Calculated properties

r²SCAN+U gives tetragonal CuCoO2 (space group P42/mmc) a density of 5.67 g/cm³ and an energy above competing phases of 63 meV/atom.
r²SCAN+rVV10 predicts that Ru2IrO7 (space group P21/c) has a density of 7.70 g/cm³, an energy above competing phases of 32 meV/atom and a cohesive energy of 5.12 eV/atom.
DFT-r2SCAN predicts that BeB2O4 (space group R-3) has a density of 3.16 g/cm³, an energy above competing phases of -25 meV/atom and a cohesive energy of 6.64 eV/atom.
r²SCAN+U gives monoclinic Cu2CoScO5 (space group Cc) a density of 5.11 g/cm³ and an energy above competing phases of 114 meV/atom.
r²SCAN+rVV10 gives tetragonal Ba3Mn4Zn4As4Te5 (space group P-4m2) a density of 5.76 g/cm³, an energy above competing phases of 29 meV/atom and a cohesive energy of 3.50 eV/atom.
r²SCAN+rVV10 predicts that trigonal NaLiSrS2 (space group P3m1) has a density of 2.68 g/cm³, an energy above competing phases of 62 meV/atom and a cohesive energy of 3.95 eV/atom.
DFT-r2SCAN gives monoclinic GeTaO4 (space group C2/m) a density of 5.85 g/cm³, an energy above competing phases of 62 meV/atom and a cohesive energy of 6.29 eV/atom.
r²SCAN+U gives monoclinic CuMn2F6 (space group C2/m) a density of 4.35 g/cm³.
r²SCAN+rVV10 gives cubic Fe2NbIn (space group Fm-3m) a density of 8.80 g/cm³, a cohesive energy of 4.80 eV/atom and a states at Fermi level of 0.356 per eV per atom.
DFT-r2SCAN gives tetragonal CaCu2ZnO4 (space group P42/mmc) a density of 5.63 g/cm³, an energy above competing phases of 94 meV/atom and a cohesive energy of 4.36 eV/atom.
DFT-r2SCAN predicts that triclinic Ge3MoN3 (space group P-1) has a density of 5.86 g/cm³, an energy above competing phases of 71 meV/atom, a cohesive energy of 4.71 eV/atom and a states at Fermi level of 0.12 per eV per atom.
r²SCAN+U predicts that monoclinic Li3MnO2F2 (space group Cc) has a density of 3.51 g/cm³ and an energy above competing phases of 52 meV/atom.